DFT results

PtAuZn2 (I4/mmm)
functional: r²SCAN
σ_abs/V for a small spherical nanoparticle in water at λ = 400–700 nm: 24 μm²/μm³
σ_abs/V for a small spherical nanoparticle in water at λ = 700–1350 nm: 3.9 μm²/μm³

orthorhombic SrCu₅As₂ (Immm)
functional: r²SCAN
σ_abs/V for a small spherical nanoparticle in water at λ = 400–700 nm: 16 μm²/μm³
σ_abs/V for a small spherical nanoparticle in water at λ = 700–1350 nm: 12 μm²/μm³

rhombohedral AuZn₁₂Ga₆ (R3̄)
functional: r²SCAN
σ_abs/V for a small spherical nanoparticle in water at λ = 400–700 nm: 7.3 μm²/μm³
σ_abs/V for a small spherical nanoparticle in water at λ = 700–1350 nm: 2.2 μm²/μm³

monoclinic Sr₃Mg₇Au₄ (C2/m)
functional: r²SCAN
σ_abs/V for a small spherical nanoparticle in water at λ = 400–700 nm: 27 μm²/μm³
σ_abs/V for a small spherical nanoparticle in water at λ = 700–1350 nm: 3.4 μm²/μm³

tetragonal SrPtN (P4₂/mmc)
functional: r²SCAN
σ_abs/V for a small spherical nanoparticle in water at λ = 400–700 nm: 32 μm²/μm³
σ_abs/V for a small spherical nanoparticle in water at λ = 700–1350 nm: 5.3 μm²/μm³

rhombohedral Sc₄Rh₂PtZn (R3̄m)
functional: r²SCAN
σ_abs/V for a small spherical nanoparticle in water at λ = 400–700 nm: 24 μm²/μm³
σ_abs/V for a small spherical nanoparticle in water at λ = 700–1350 nm: 6.1 μm²/μm³

monoclinic Sr₂CaLaSe₄ (P2/m)
functional: r2SCAN+rVV10
σ_abs/V for a small spherical nanoparticle in water at λ = 400–700 nm: 2.3 μm²/μm³
σ_abs/V for a small spherical nanoparticle in water at λ = 700–1350 nm: 21 μm²/μm³

tetragonal Hf₄GaSb (P4/mcc)
functional: r²SCAN
σ_abs/V for a small spherical nanoparticle in water at λ = 400–700 nm: 14 μm²/μm³
σ_abs/V for a small spherical nanoparticle in water at λ = 700–1350 nm: 5.8 μm²/μm³

orthorhombic SrCaPdGa (Amm2)
functional: r²SCAN
σ_abs/V for a small spherical nanoparticle in water at λ = 400–700 nm: 35 μm²/μm³
σ_abs/V for a small spherical nanoparticle in water at λ = 700–1350 nm: 7.5 μm²/μm³

Ca2CuSi (R3m)
functional: r2SCAN+rVV10
σ_abs/V for a small spherical nanoparticle in water at λ = 400–700 nm: 35 μm²/μm³
σ_abs/V for a small spherical nanoparticle in water at λ = 700–1350 nm: 8.3 μm²/μm³

Ca2ScZrBi4 (P2/m)
functional: r2SCAN+rVV10
σ_abs/V for a small spherical nanoparticle in water at λ = 400–700 nm: 15 μm²/μm³
σ_abs/V for a small spherical nanoparticle in water at λ = 700–1350 nm: 7.2 μm²/μm³

hexagonal CaCuAl (P6̄2m)
functional: r²SCAN
σ_abs/V for a small spherical nanoparticle in water at λ = 400–700 nm: 24 μm²/μm³
σ_abs/V for a small spherical nanoparticle in water at λ = 700–1350 nm: 6.1 μm²/μm³

orthorhombic CrNiRh₂ (Pmmm)
functional: r²SCAN
σ_abs/V for a small spherical nanoparticle in water at λ = 400–700 nm: 10 μm²/μm³
σ_abs/V for a small spherical nanoparticle in water at λ = 700–1350 nm: 2.7 μm²/μm³

Y6Si2TeSe3 (C2/m)
functional: r2SCAN+rVV10
σ_abs/V for a small spherical nanoparticle in water at λ = 400–700 nm: 17 μm²/μm³
σ_abs/V for a small spherical nanoparticle in water at λ = 700–1350 nm: 11 μm²/μm³

tetragonal V₅W₂Ir (I4/mmm)
functional: r²SCAN
σ_abs/V for a small spherical nanoparticle in water at λ = 400–700 nm: 10 μm²/μm³
σ_abs/V for a small spherical nanoparticle in water at λ = 700–1350 nm: 3.4 μm²/μm³

LiTaIr2 (Fm-3m)
functional: r²SCAN
σ_abs/V for a small spherical nanoparticle in water at λ = 400–700 nm: 12 μm²/μm³
σ_abs/V for a small spherical nanoparticle in water at λ = 700–1350 nm: 2.9 μm²/μm³